Simulation summary

Zr5In2C3 (R-3m, #166) / r²SCAN / electronic DOS at the Fermi energy 0.24 per eV per atom
ScMgAu6 (C2/m) / r²SCAN / electronic DOS at the Fermi energy 0.38 per eV per atom
Ni5GaBi (P4/mmm, #123) / r²SCAN / electronic DOS at the Fermi energy 0.50 per eV per atom
SnTeSe4 (P2/m, #10) / r2SCAN+rVV10 / electronic DOS at the Fermi energy 0.044 per eV per atom
Pr2Ga (Pnma) / r²SCAN / electronic DOS at the Fermi energy 0.88 per eV per atom
FeRh3Sb8 (P2/m, #10) / r²SCAN / electronic DOS at the Fermi energy 0.23 per eV per atom
CeRhAl4Si2 (P4/mmm) / r²SCAN / electronic DOS at the Fermi energy 0.36 per eV per atom
YbSb2S4 (Pnma) / r²SCAN / electronic DOS at the Fermi energy 0.72 per eV per atom
CeBiNpN2 (I4mm, #107) / r²SCAN / electronic DOS at the Fermi energy 0.39 per eV per atom
Hf2GaN (P63/mmc, #194) / r²SCAN / electronic DOS at the Fermi energy 0.29 per eV per atom
Sc2AgSn (Fm-3m, #225) / r²SCAN / electronic DOS at the Fermi energy 0.49 per eV per atom
CaLa4Co2 (P-1, #2) / r²SCAN / electronic DOS at the Fermi energy 0.79 per eV per atom
SrPd4BiAs2 (P4/mmm, #123) / r²SCAN / electronic DOS at the Fermi energy 0.43 per eV per atom
SrY3S4 (Cmmm, #65) / r²SCAN / electronic DOS at the Fermi energy 0.39 per eV per atom
Ti3Co4Ge2Si2 (Immm) / r²SCAN / electronic DOS at the Fermi energy 0.45 per eV per atom
FrKN4 (I41/amd) / r²SCAN / electronic DOS at the Fermi energy 0.48 per eV per atom
Ba3Rh2Sn3 (Cmcm, #63) / r²SCAN / electronic DOS at the Fermi energy 0.67 per eV per atom
Sc4Ru2PdIn (R-3m, #166) / r²SCAN / electronic DOS at the Fermi energy 0.36 per eV per atom
Ti5B2Sb (I4/mcm) / r²SCAN / electronic DOS at the Fermi energy 0.87 per eV per atom
Ir3PdGe4 (Pm, #6) / r²SCAN / electronic DOS at the Fermi energy 0.28 per eV per atom
TaW5Mo6 (Immm, #71) / r²SCAN / electronic DOS at the Fermi energy 0.43 per eV per atom
Sr3In3Ga (C2/m, #12) / r²SCAN / electronic DOS at the Fermi energy 0.39 per eV per atom
RhPt6Cu2 (P42/mnm, #136) / r²SCAN / electronic DOS at the Fermi energy 1.05 per eV per atom
Sc2Se (P-3m1) / r²SCAN / electronic DOS at the Fermi energy 0.74 per eV per atom